DFT results

- aminated monoclinic HfO₂(001) bearing 3.8 μ-NH₂ and 3.8 μ-OH per nm², band of the bend of OH bonded to two Hf (the highest in wavenumber of 3 such; one mode per cell) at the reacting site after the step N-H* + HfCl4 → N-HfCl3* + HCl, 1.1 nm² supercell: r2SCAN+rVV10 (remark: such values missed their lab check in r2SCAN+rVV10; the product may have lower forms) band position (harmonic approximation) 1271 1/cm, ω_harm (D in place of H) 917 1/cm
- bare Mo(110) surface, loss peak (mostly the umbrella of CH3 bonded to three Mo) in the infrared difference spectrum (after less before, reacting groups only, field normal to the surface, 20 cm-1 line width) of the step Me* + H* → CH4 (earlier: CH4 dissociates at a bond to H), 1.1 nm² supercell: r2SCAN+rVV10 (remark: such values missed their lab check in r2SCAN+rVV10; the product may have lower forms) band position (harmonic approximation) 1253 1/cm